Simulation summary

According to r²SCAN+rVV10, Sr₄PtAsO (I4mm) has an intraband plasma frequency of 2.21 eV, an rms electron group velocity at E_F of 3.88 ×10⁵ m/s, a ρλ of 40.4 ×10⁻¹⁶ Ω m², a smallest intraband plasma frequency of 0.45 eV, a highest plasma frequency ω_p in any direction of 2.69 eV and a figure of merit ρλ along the optimal transport axis of 27.3 ×10⁻¹⁶ Ω m².

According to r²SCAN, Ca7In3O2 (Cmmm) has a N(E_F) of 0.29 per eV per atom.